Calculated properties

amorphous InGaZnO$_{4}$, Ga atom (neighbours O at 1.83, 1.87, 1.88 and 1.92 Å; nearest metal Zn at 2.89 Å; 2.22 Å from the defect) at an O vacancy (charge +2; the missing O was bonded to 2 In and 2 Ga; nearest metals Ga at 2.2 Å, In at 2.3 Å, Ga at 2.3 Å, In at 2.7 Å and Zn at 3.0 Å); LAK on r2SCAN geometries (remark: such values missed their lab check; a learned potential made the glass; includes a lasting rearrangement of the glass); ⁷¹Ga quadrupolar coupling constant C_Q: 56.5 MHz; η$_{Q}$: 0.13